Simulation summary

At the r2SCAN level, ordered PbZr0.5Ti0.5O3 (space group R3m, No. 160) shows a theoretical min. direct gap (incl. SOC) of 3.03 eV.

According to r2SCAN+rVV10, Tl2PbNb2O7 (space group C2/m, No. 12) has a theoretical min. direct gap (incl. SOC) of 2.68 eV.

According to r2SCAN+rVV10, Ta3TeIBr6 (space group P3m1, No. 156) has a theoretical min. direct gap (incl. SOC) of 0.91 eV.